Within r2SCAN+rVV10, the reaction O-H* + O-Hf(OH)3* → (O)2Hf(OH)2* + H2O (condensation; following O-H* + HfCl4 → O-HfCl3* + HCl and then O-HfCl3* + H2O → O-HfCl2(OH)* + HCl and then O-HfCl2(OH)* + H2O → O-HfCl(OH)2* + HCl and then O-HfCl(OH)2* + H2O → O-Hf(OH)3* + HCl; the grafted Hf is bonded to one O and two OH of the surface) on hydroxylated α-Al2O3(0001), with 15.3 bridging OH per nm² (1.37 nm² cell) is found to have a d(H–O) at the TS (bond formed) of 1.79 Å, a TS bond length of the O–H bond that is cleaved of 0.99 Å, a TS bond length of the Hf–O bond that is cleaved of 2.07 Å and a lower bound on the imaginary vibrational wavenumber of the transition state of 362 cm⁻¹.

Within r2SCAN+rVV10, the reaction imidazole → N2C3H3* + H* (by N-H scission, opening one of the surface's Si-O bonds) on amorphous SiO₂ surface bearing 4.1 OH groups per nm² (1.45 nm² surface unit cell) (remark: one patch of a glass that a learned potential made; the slab has a lower form) is found to have a dTS(H–O) of the bond formed in the reaction of 1.47 Å, a dTS(N–Si) of the bond formed in the reaction of 1.77 Å, a dTS(N–H) of the bond cleaved in the reaction of 1.13 Å, a dTS(O–Si) of the bond cleaved in the reaction of 3.95 Å and a lower bound on the magnitude of the imaginary vibrational frequency at the transition state of 881 cm⁻¹.

The reaction C3H7O* + H* → iPrOH at a full inhibitor layer of isopropanol (bound by iPrOH + OH* → C3H7O* + H2O; 5.0 per nm²) on amorphous HfO2 with 6.7 OH per nm² (1.19 nm² cell) was studied in r2SCAN+rVV10 (remark: one patch of a glass that a learned potential made), where its dTS(H–O) of the bond formed in the reaction equals 1.24 Å, its dTS(O–H) of the bond cleaved in the reaction equals 1.20 Å, its dTS(O–Hf) of the bond cleaved in the reaction equals 2.26 Å, its lower bound on the magnitude of the imaginary vibrational frequency at the transition state equals 949 cm⁻¹ and its zero-point energy (ZPE) correction to the activation barrier equals -0.11 eV.

Within r2SCAN+rVV10, the reaction C5H7O2* + H* → Hacac at a full inhibitor layer of acetylacetone (enol) (bound by Hacac + OH* → C5H7O2* + H2O; 3.1 per nm²) on amorphous Ta2O5 with 4.7 OH per nm² (1.27 nm² cell) (remark: one patch of a glass that a learned potential made; other bonds change too; the slab has a lower form) is found to have a dTS(H–O) of the bond formed in the reaction of 1.22 Å, a dTS(O–H) of the bond cleaved in the reaction of 1.19 Å, a shorter of the two scissile oxygen–tantalum bond distances at the transition state of 2.09 Å, an oxygen–tantalum distance in the transition state for the longer of the two such bonds broken in the reaction of 4.01 Å, a lower bound on the magnitude of the imaginary vibrational frequency at the transition state of 458 cm⁻¹ and a zero-point energy (ZPE) correction to the activation barrier of -0.11 eV.

Within r2SCAN+rVV10, the reaction OH* + BuSH → SBu* + H2O (BuSH = butanethiol) on TiN(111) covered by a complete O layer continuing the N sublattice, with H on one third of the O atoms (0.93 nm² surface unit cell) is found to have a dTS(H–O) of the bond formed in the reaction of 1.00 Å, a dTS(Ti–S) of the bond formed in the reaction of 2.52 Å, a dTS(S–H) of the bond cleaved in the reaction of 1.97 Å, a smallest of the 3 scissile titanium–oxygen bond distances at the transition state of 2.51 Å, a longest of the 3 scissile Ti–O bond lengths in the TS geometry of 4.21 Å and a lower bound on the magnitude of the imaginary vibrational frequency at the transition state of 123 cm⁻¹.

The reaction C4H12NOSi* + H2O → C4H13NOSi + OH* at a full inhibitor layer of bis(dimethylamino)dimethylsilane (bound by SiMe2(NMe2)2 + H* → SiC4H12N* + C2H7N; 1.4 per nm²) on Cu2O(100) with 5.6 bridging OH per nm² (a model of copper's native oxide) (1.43 nm² cell) was studied in r2SCAN+rVV10 (remark: the saddle may be that of another motion), where its dTS(H–O) of the bond formed in the reaction equals 0.97 Å, its dTS(O–Cu) of the bond formed in the reaction equals 1.89 Å, its dTS(O–H) of the bond cleaved in the reaction equals 3.24 Å, its shorter of the two scissile oxygen–copper bond distances at the transition state equals 2.07 Å, its oxygen–copper distance in the transition state for the longer of the two such bonds broken in the reaction equals 3.33 Å and its lower bound on the magnitude of the imaginary vibrational frequency at the transition state equals 218 cm⁻¹.

Within r2SCAN+rVV10, the reaction butanal → C4H7O* + H* (as an enolate) on amorphous TiO2 with 4.1 OH per nm² (1.46 nm² cell) (remark: one patch of a glass that a learned potential made) is found to have a dTS(H–O) of the bond formed in the reaction of 1.24 Å, a dTS(O–Ti) of the bond formed in the reaction of 1.98 Å, a dTS(C–H) of the bond cleaved in the reaction of 1.41 Å and a lower bound on the magnitude of the imaginary vibrational frequency at the transition state of 969 cm⁻¹.

The reaction C4H12NOSi* + H* → C4H13NOSi at a full inhibitor layer of bis(dimethylamino)dimethylsilane (bound by SiMe2(NMe2)2 + H* → SiC4H12N* + C2H7N; 2.3 per nm²) on hydroxylated m-ZrO₂(1̄11) with 4.5 bridging OH/nm² (1.33 nm² surface unit cell) was studied in r2SCAN+rVV10, where its dTS(H–O) of the bond formed in the reaction equals 1.08 Å, its dTS(O–H) of the bond cleaved in the reaction equals 1.50 Å, its dTS(N–Zr) of the bond cleaved in the reaction equals 2.89 Å, its dTS(O–Zr) of the bond cleaved in the reaction equals 2.27 Å, its lower bound on the magnitude of the imaginary vibrational frequency at the transition state equals 160 cm⁻¹ and its zero-point energy (ZPE) correction to the activation barrier equals -0.09 eV.

The reaction OH* + BuSH → SBu* + H2O (BuSH = butanethiol) on model native oxide of Mo: a-MoO₃, 4.1 OH nm⁻² (1.46 nm² surface unit cell) was studied in r2SCAN+rVV10 (remark: one patch of a glass that a learned potential made), where its dTS(H–O) of the bond formed in the reaction equals 1.14 Å, its dTS(Mo–S) of the bond formed in the reaction equals 2.53 Å, its dTS(S–H) of the bond cleaved in the reaction equals 1.72 Å and its lower bound on the magnitude of the imaginary vibrational frequency at the transition state equals 223 cm⁻¹.

The reaction Si-H* + SiPh(OMe)3 → Si-SiPh(OMe)2* + MeOH (ligand exchange on a hydrogen-ended surface) on H-terminated Si(100)-(2×1) with one H per dimer atom (surface cell area 1.18 nm²) was studied in r2SCAN+rVV10, where its d(H–O) at the TS (bond formed) equals 1.00 Å, its transition-state interatomic distance of the Si–Si bond made in the reaction equals 2.95 Å, its TS bond length of the Si–H bond that is cleaved equals 2.22 Å, its TS bond length of the Si–O bond that is cleaved equals 1.79 Å and its lower bound on the imaginary vibrational wavenumber of the transition state equals 95 cm⁻¹.